Co impurity in RhAl in Pm3̄m (chemical potentials bounded by the elemental phases or spontaneous vacancy formation, competing compounds not considered) was studied in r²SCAN (remark: this method missed its lab check), where its activation energy for Al-vacancy-mediated diffusion at equilibrium under Rh-rich conditions, referenced to the most stable site equals 2.58 eV and its activation energy for Al-vacancy-mediated diffusion at equilibrium under Al-rich conditions, referenced to the most stable site equals 6.68 eV.